{"compound": "hydrogen interstitial (H_i) in a-In-Ga-Mg-O with In:Ga:Mg = 1:1:1", "system": "mean over O sites bonded to 3 In + 1 Mg", "method": "r2SCAN meta-GGA", "remark": "a learned potential made the glass; not checked against measurements", "ΔE relative to the O-site average, q = +1 [eV]": -0.06}